Q: What does DFT (LDA) give for a sheet of rhombohedral CdGeBr$_{6}$ [R3, #146] (N = 3 layers)?
A: The calculated direct band gap is 1.283 eV.

Task: estimate the DFT (LDA) result for a sheet of rhombohedral MoSTe [R3m, #160] (1-layer slab) (remark: doubtful).
Answer: valence band maximum below the vacuum level 4.71 eV